First-principles data

Q: What does hybrid DFT (HSE06) give for ThCs2I4Br2 in C2/m?
A: The calculated bandgap energy is 4.09 eV.

Task: estimate the DFT (r2SCAN) result for ZnHfPN in R-3m.
Answer: electric field gradient V_zz at Hf 3.95 ×10²¹ V/m², Hf-site field-gradient asymmetry parameter 0.00, absolute value of the nuclear quadrupole coupling constant of hafnium 322 MHz, frequency of the uppermost Hf NQR line 69.0 MHz, electric field gradient V_zz at Zn 4.15 ×10²¹ V/m² and Zn-site field-gradient asymmetry parameter 0.00

Task: estimate the DFT (r2SCAN) result for AgCu8Sc3 in P3m1.
Answer: ε″ (interband, 0.5 eV) 112, ε″ (interband, 0.75 eV) 66, ε″ (interband, 1 eV) 38, ε″ (interband, 1.25 eV) 25, ε″ (interband, 1.5 eV) 19 and ε″ (interband, 2 eV) 15

Q: What does DFT (r2SCAN) give for Al4IrSr in Pmma?
A: The unscreened Drude ħω_p is 3.91 eV, the lowest principal unscreened plasma frequency is 3.17 eV, the lowest-energy plasmon is 14.65 eV, the total solar absorptance of an opaque surface is 49 %, the T_vis of a 10 nm film is 18 % and the energy width ΔE of the hyperbolic window is 0.00 eV.

Q: What does r²SCAN+rVV10 shifted to the HSE06 gap give for Tl5SbSe4 in C2/m?
A: The zero-frequency electronic refractive index is 4.01, the high-frequency dielectric constant ε_∞ is 16.1, the n(589 nm) is 5.03, the zero-frequency electronic birefringence Δn(0) is 0.058, the optical anisotropy Δn (589 nm) is 1.239 and the direct absorption onset at α = 1 μm⁻¹ is 0.61 eV.

Task: estimate the DFT (r2SCAN) result for LaMgAl in Imma.
Answer: mean Bader atomic volume of lanthanum 26.9 Å3, mean Bader atomic volume of magnesium 10.6 Å3 and mean Bader atomic volume of aluminum 35.3 Å3

Task: estimate the DFT (r2SCAN) result for SbOF3 in P212121.
Answer: second-order elastic constant C11 64.6 GPa, second-order elastic constant C12 29.5 GPa, second-order elastic constant C13 28.2 GPa, second-order elastic constant C22 77.0 GPa, second-order elastic constant C23 37.0 GPa and second-order elastic constant C33 97.3 GPa

Q: What does DFT (r2SCAN) give for InPt5Si in P4/mmm?
A: The electric field gradient V_zz at In is 1.33 ×10²¹ V/m², the In-site field-gradient asymmetry parameter is 0.00, the absolute value of the nuclear quadrupole coupling constant of indium is 24.8 MHz, the frequency of the uppermost In NQR line is 4.14 MHz, the electric field gradient V_zz at Si is 0.49 ×10²¹ V/m² and the Si-site field-gradient asymmetry parameter is 0.00.

Q: What does DFT (r2SCAN) give for InHfAu2 in P4/mmm?
A: The worst-axis resistivity scaling figure of merit ρ_0 × λ is 17.7 ×10⁻¹⁶ Ω m².

Q: What does DFT (r2SCAN) give for Ca3Mg4Au4 in Immm?
A: The density of states at the Fermi level with spin-orbit coupling is 0.44 per eV per atom.

Task: estimate the DFT (r2SCAN) result for AlTi4N2 in Cmcm.
Answer: ε″ (interband, 3 eV) 14 and ε″ (interband, 5 eV) 8.1

Task: estimate the DFT (r2SCAN) result for Sr2EuTeO6 in P21/c.
Answer: formation energy per atom -2.54 eV atom⁻¹

Task: estimate the DFT (r2SCAN) result for In3Zn2Sr3 in Cmcm.
Answer: shortest Zn–In bond length 2.78 Å, shortest Sr–Zn bond length 3.39 Å and shortest Sr–In bond length 3.40 Å

Q: What does DFT (r2SCAN) give for MoGa2 in Cmcm?
A: The unscreened Drude ħω_p is 2.39 eV, the lowest principal unscreened plasma frequency is 2.16 eV, the lowest-energy plasmon is 17.82 eV, the total solar absorptance of an opaque surface is 55 %, the T_vis of a 10 nm film is 27 % and the energy width ΔE of the hyperbolic window is 0.00 eV.

Task: estimate the r²SCAN+U result for RuCoSr3O6 in C2/c.
Answer: electric field gradient V_zz at Co -5.59 ×10²¹ V/m², Co-site field-gradient asymmetry parameter 0.78, absolute value of the nuclear quadrupole coupling constant of cobalt 56.8 MHz, frequency of the uppermost Co NQR line 11.4 MHz, electric field gradient V_zz at Ru 11.9 ×10²¹ V/m² and Ru-site field-gradient asymmetry parameter 0.18

Q: What does r²SCAN+rVV10 give for PdLa5Se8 in I-4?
A: The net magnetization is 0.00 μ_B/atom.